Formula	System	Functional	Remark	Binding energy per atom against isolated adatoms (positive if bound) [eV]	Energy to detach one atom as an isolated adatom [eV]	Energy per atom relative to the bulk metal [eV]	Binding energy per atom against free atoms (positive if bound) [eV]	Energy to split into adsorbed clusters of 3 and 2 atoms [eV]
Ti_5 on clean GaN(10-10)	lowest form found, unreacted with the surface	r2SCAN+rVV10	this method missed its lab check; rests on an intact structure that is metastable against reacting with the surface; the flat form isn't level	-0.05	-0.26	0.54	4.34	-0.90